| Formula | Space group | Theory | Result |
|---|---|---|---|
| Ti2IrSe6 (titanium iridium selenide) | C2/m | r2SCAN+rVV10 | elastic stiffness constant C44 24.1 GPa; elastic stiffness constant C55 30.1 GPa; elastic stiffness constant C66 18.7 GPa; elastic stiffness constant C15 11.0 GPa; elastic stiffness constant C25 3.9 GPa; elastic stiffness constant C35 25.2 GPa |
| Ca2Pd2Pt2As3 (calcium palladium platinum arsenide) | I-4m2 | DFT (r2SCAN) | DOS at E_F 0.36 per eV per atom |